{"compound": "silicon carbide (SiC)", "system": "free-standing 2D crystal", "method": "SCAN", "electron affinity [eV]": 2.36}
{"compound": "GaYF6(001) surface", "space_group": "Fm-3m", "system": "slab thickness = 16.2 Å", "method": "BLYP", "electron affinity [eV]": 3.52}
{"compound": "LiRbGeF6(11-20) surface", "space_group": "P312", "system": "slab thickness = 7.8 Å", "method": "HISS+SOC", "electron affinity [eV]": 2.64}
{"compound": "In3SeF7", "space_group": "P3m1", "system": "free-standing 2D crystal, 1-layer slab", "method": "HSE06+D3", "remark": "doubtful", "electron affinity [eV]": 4.03}
{"compound": "OsFrF6(11-20) surface", "space_group": "R-3", "system": "slab thickness = 4.0 Å", "method": "HSE06 hybrid DFT", "electron affinity [eV]": 4.63}
{"compound": "Cs2OsO2Cl4", "space_group": "I4/mmm", "system": "(100) surface, 14.4 Å film", "method": "DFT (PBEsol)", "electron affinity [eV]": 4.39}
{"compound": "AgYS2(100) surface", "space_group": "P2/m", "system": "slab thickness = 6.5 Å", "method": "r2SCAN+SOC", "electron affinity [eV]": 2.75}
{"compound": "barium indate (Ba2In2O5)", "space_group": "C2/m", "system": "(001) slab, slab thickness = 17.8 Å", "method": "DFT (PBEsol)", "electron affinity [eV]": 3.91}
{"compound": "Sn6S2SeTe3(010) surface", "space_group": "C2/m", "system": "slab thickness = 12.9 Å", "method": "r2SCAN meta-GGA", "electron affinity [eV]": 3.76}
{"compound": "Ba5SSe4(100) surface", "space_group": "Immm", "system": "slab thickness = 9.2 Å", "method": "HISS", "electron affinity [eV]": 1.60}
{"compound": "AlInS2(100) surface", "space_group": "I4/mcm", "system": "slab thickness = 7.8 Å", "method": "r2SCAN meta-GGA", "electron affinity [eV]": 4.99}
{"compound": "NiMnS4", "space_group": "C2/m", "system": "free-standing 2D crystal, 1-layer slab", "method": "r2SCAN meta-GGA", "electron affinity [eV]": 5.83}